Calculated properties

r2SCAN gives ZnBeSe2 in I-42d (at 300 K) a median free path (heat carriers) of 170 nm, a median speed (heat carriers) of 2.6 km/s and a median lifetime (heat carriers) of 61 ps.

r²SCAN+U predicts that Ba2FeUO6 in Fm-3m (T = 300 K) has a median free path (heat carriers) of 8.0 nm, a median speed (heat carriers) of 2.9 km/s and a median lifetime (heat carriers) of 5.0 ps.

r2SCAN gives CrSi2 in Fddd (T = 300 K) a median free path (heat carriers) of 26 nm, a median speed (heat carriers) of 4.5 km/s and a median lifetime (heat carriers) of 6.8 ps.

r2SCAN gives CaAs2 in P2_1/m (T = 300 K) a median free path (heat carriers) of 17 nm, a median speed (heat carriers) of 2.2 km/s and a median lifetime (heat carriers) of 7.1 ps.

r²SCAN+rVV10 predicts that ZrGeTeSe3 in Cmc2_1 (T = 600 K) has a median free path (heat carriers) of 23 nm, a median speed (heat carriers) of 1.8 km/s and a median lifetime (heat carriers) of 11 ps.

r²SCAN+rVV10 gives Ba4In2Te2S5 in P4/mbm (T = 600 K) a median free path (heat carriers) of 15 nm, a median speed (heat carriers) of 1.9 km/s and a median lifetime (heat carriers) of 6.7 ps.

r2SCAN gives Sr2CuO2Br in R-3m (T = 300 K) a median free path (heat carriers) of 20 nm, a median speed (heat carriers) of 2.0 km/s and a median lifetime (heat carriers) of 9.7 ps.

r2SCAN gives PdIn6Ga2O8 in Fm-3m (T = 600 K) a median free path (heat carriers) of 42 nm, a median speed (heat carriers) of 3.1 km/s and a median lifetime (heat carriers) of 15 ps.

r²SCAN+U predicts that brownmillerite-type Ca2FeGaO5 (T = 600 K) has a median free path (heat carriers) of 9.6 nm, a median speed (heat carriers) of 3.6 km/s and a median lifetime (heat carriers) of 2.4 ps.

r²SCAN+rVV10 predicts that RhSbSe4 in C2/m (at 300 K) has a median free path (heat carriers) of 79 nm, a median speed (heat carriers) of 2.6 km/s and a median lifetime (heat carriers) of 27 ps.

r²SCAN+rVV10 predicts that PtTe in R-3m (T = 300 K) has a median free path (heat carriers) of 78 nm, a median speed (heat carriers) of 1.5 km/s and a median lifetime (heat carriers) of 46 ps.

r²SCAN+rVV10 gives AgSbS2 in Pnma (T = 300 K) a median free path (heat carriers) of 6.8 nm, a median speed (heat carriers) of 1.4 km/s and a median lifetime (heat carriers) of 4.9 ps.